Compound & Case & Method & Remark & Result \\
\hline
gas-phase reaction SiH3Cl → SiHCl + H2 & - & optB88-vdW//PBE0-D3(BJ) & not checked against measurements & ΔH_298K of reaction 178.8 kJ/mol \\
gas-phase reaction MoCl4 + NH3 → MoCl3(NH2) + HCl & - & CCSD(T)//PBE0-D3(BJ) & not checked against measurements & ΔH_298K for the reaction 40.3 kJ/mol \\
gas-phase reaction HfCpCl3 + Si(OH)3(Si(OH)3) → Hf(Si(OH)3)CpCl2 + SiCl(OH)3 & second reactant: a molecular model of an oxygen vacancy, which is an Si-Si bond; surface modeled: silica & r2SCAN-D4//ωB97X-D3(BJ) & not checked against measurements & 298 K reaction enthalpy 78.9 kJ/mol \\
the gas-phase insertion TaBr5 + SiF2 → Ta(SiBrF2)Br4 & - & ωB97M-V//ωB97X-D3(BJ) & this method missed its lab check on transition metals' reaction enthalpies & 298 K reaction enthalpy -104.9 kJ/mol; reaction free energy ΔG at 100 °C and 1 bar -40.5 kJ/mol; reaction free energy ΔG at 200 °C and 1 bar -22.6 kJ/mol; reaction free energy ΔG at 300 °C and 1 bar -4.7 kJ/mol; reaction free energy ΔG at 400 °C and 1 bar 13.0 kJ/mol \\
gas-phase reaction RhH(CO)4 + N2H4 → Rh(NH2NH)(CO)4 + H2 & - & CCSD(T)//ωB97X-D3(BJ) & the same calculation in ωB97M-V missed its lab check on transition metals' reaction enthalpies; a species has a lower, rearranged form & 298 K reaction enthalpy 91.5 kJ/mol \\
gas-phase reaction Ga(C2H5)3 + N2H4 → Ga(NH2NH)(C2H5)2 + C2H6 & - & CCSD(T)//ωB97X-D3(BJ) & - & 298 K reaction enthalpy -71.1 kJ/mol \\
the gas-phase reaction VCp2 + H2O → VCp(OH) + CpH & - & r2SCAN-D4//PBE0-D3(BJ) & not checked against measurements & ΔH_298K for the reaction 114.0 kJ/mol \\
gas-phase reaction LaH3 + H2O → LaH2(OH) + H2 & - & PBE0-D3(BJ) & not checked against measurements & ΔH_298K for the reaction -178.3 kJ/mol; ΔS(298 K, 1 bar) for the reaction -9 J/(mol K) \\
gas-phase reaction Pt(MeCp)(CH3)3 → Pt(CH3)2 + cyclo[C(CH3)CH(CH3)CHCHCH] & - & ωB97M-V//PBE0-D3(BJ) & not checked against measurements & ΔH_298K of reaction 146.0 kJ/mol \\
gas-phase reaction RuH2(PF3)4 → RuH2(PF3)3 + PF3 & - & ωB97M-V//PBE0-D3(BJ) & this method missed its lab check & ΔH_298K of reaction 182.6 kJ/mol \\
gas-phase reaction SiH2(NHtBu)2 → SiH(NHtBu) + tBuNH2 & - & CCSD(T)//PBE0-D3(BJ) & not checked against measurements & ΔH_298K for the reaction 208.3 kJ/mol \\
gas-phase reaction AlH2Cp → AlHCp + H & - & ωB97M-V//PBE0-D3(BJ) & not checked against measurements & ΔH_298K of reaction 337.8 kJ/mol \\
the gas-phase abstraction Hf(CH3O)4 + H → Hf(CH3O)3(HCHO) + H2 & - & PBE0-D3(BJ)//ωB97X-D3(BJ) & the same calculation in ωB97M-V missed its lab check on transition metals' reaction enthalpies & 298 K reaction enthalpy -37.2 kJ/mol \\
gas-phase reaction MoHCl3(thf)2 → MoCl2(thf)2 + HCl & thf: tetrahydrofuran & ωB97M(2)//PBE0-D3(BJ) & not checked against measurements & ΔH_298K for the reaction 103.3 kJ/mol \\
bimolecular gas-phase abstraction step SiCl3 + RhCl(CO)2 → SiCl4 + Rh(CO)2 & - & PW6B95-D3(BJ)//ωB97X-D3(BJ) & the same calculation in ωB97M-V missed its lab check on transition metals' reaction enthalpies & 298 K reaction enthalpy -98.3 kJ/mol \\
gas-phase reaction W(CH3)6 → W(CH2)(CH3)4 + CH4 & - & CCSD(T)//PBE0-D3(BJ) & not checked against measurements; a species has a lower, rearranged form & ΔH_298K of reaction -18.5 kJ/mol \\
gas-phase reaction CH3NHCH2CH2N(CH3)CH3 → CH3N(CH3)CH2CH2NCH2 + H2 & - & r2SCAN+rVV10//PBE0-D3(BJ) & not checked against measurements & ΔH_298K of reaction 102.2 kJ/mol \\
gas-phase reaction GaCl2(NHEt) → GaHCl2 + HN=CHMe & - & CCSD(T)//PBE0-D3(BJ) & not checked against measurements & ΔH_298K for the reaction 127.6 kJ/mol \\
gas-phase reaction Ta(OMe)5 + HF → TaF(OMe)4 + MeOH & - & r2SCAN-D4//PBE0-D3(BJ) & not checked against measurements & ΔH_298K for the reaction -47.7 kJ/mol \\
gas-phase metathesis of WCl5 with SiH3N(CH3)2 to form W(N(CH3)2)Cl4 and SiH3Cl & - & ωB97M-V//ωB97X-D3(BJ) & not checked against measurements; strong spin-orbit coupling is left out & 298 K reaction enthalpy -70.9 kJ/mol; reaction free energy ΔG at 100 °C and 1 bar -69.0 kJ/mol; reaction free energy ΔG at 200 °C and 1 bar -67.9 kJ/mol; reaction free energy ΔG at 300 °C and 1 bar -66.8 kJ/mol; reaction free energy ΔG at 400 °C and 1 bar -65.6 kJ/mol \\
protolytic ligand substitution of MoCl5(g) with (CH3)2NNH2(g) that produces Mo(CH3N(CH3)NH)Cl4(g) and releases HCl(g) & - & r2SCAN-D4//ωB97X-D3(BJ) & the same calculation in ωB97M-V missed its lab check on transition metals' reaction enthalpies & 298 K reaction enthalpy -58.1 kJ/mol \\
ligand redistribution MoF6(g) + SiH2I2(g) → MoF5I(g) + SiH2FI(g) & - & PBE0-D3(BJ)//ωB97X-D3(BJ) & not checked against measurements & 298 K reaction enthalpy -14.2 kJ/mol \\
gas-phase reaction Ga(C2H5)3 + HCl → Ga(C2H5)2Cl + C2H6 & - & PW6B95-D3(BJ)//ωB97X-D3(BJ) & - & 298 K reaction enthalpy -166.8 kJ/mol \\
gas-phase abstraction Ir(acac)(CO)2 + CH3 → Ir(CH3C(O)CHC(CH2)O)(CO)2 + CH4 & acac: acetylacetonate & r2SCAN-D4//ωB97X-D3(BJ) & the same calculation in ωB97M-V missed its lab check on transition metals' reaction enthalpies & 298 K reaction enthalpy -49.4 kJ/mol \\
gas-phase reaction Ti(OiPr)4 + H2O → Ti(OH)(OiPr)3 + iPrOH & - & r2SCAN-D4//PBE0-D3(BJ) & not checked against measurements & ΔH_298K for the reaction 15.8 kJ/mol \\
the gas-phase protolysis Co(CH2CHCH2)(CO)3 + CH3OH → Co(CH3O)(CO)3 + CH3CHCH2 & - & r2SCAN-D4//ωB97X-D3(BJ) & the same calculation in ωB97M-V missed its lab check on transition metals' reaction enthalpies & 298 K reaction enthalpy 73.7 kJ/mol \\
gas-phase reaction Zn(iPr)Cl → ZnHCl + propene & - & ωB97M(2)//PBE0-D3(BJ) & not checked against measurements & ΔH_298K for the reaction 90.8 kJ/mol \\
the gas-phase reaction GaMe2(tBu) → GaHMe2 + Me2C=CH2 & - & ωB97M(2)//PBE0-D3(BJ) & not checked against measurements & ΔH_298K for the reaction 85.1 kJ/mol \\
gas-phase reaction SiH3(OPh) → SiH2 + phenol & - & ωB97M(2)//PBE0-D3(BJ) & not checked against measurements & ΔH_298K for the reaction 309.9 kJ/mol \\
the gas-phase reaction AsI3 + H2O → AsI2(OH) + HI & - & ωB97M(2)//PBE0-D3(BJ) & not checked against measurements & ΔH_298K for the reaction 46.8 kJ/mol \\
gas-phase reaction Ge(NHtBu)4 → Ge(NH2)(NHtBu)3 + Me2C=CH2 & - & PBE0-D3(BJ) & not checked against measurements & ΔH_298K for the reaction 63.6 kJ/mol; ΔS(298 K, 1 bar) for the reaction 197 J/(mol K) \\
the gas-phase reaction GaCl2(NHEt) → GaCl2(NH2) + C2H4 & - & ωB97M-V//PBE0-D3(BJ) & not checked against measurements & ΔH_298K for the reaction 66.9 kJ/mol; Gibbs free energy of reaction at 298 K and 1 bar 21 kJ/mol; Gibbs free energy of reaction at 500 K and 1 bar -13 kJ/mol; Gibbs free energy of reaction at 700 K and 1 bar -46 kJ/mol \\